r2SCAN predicts that ordered SrAuAs0.25P0.75 in Imm2 (remark: doubtful: it includes the strain energy of another functional's geometry) has a SrAuP–SrAuAs mixing energy (Cmc21 endmembers as reference) of 0.930 meV per atom.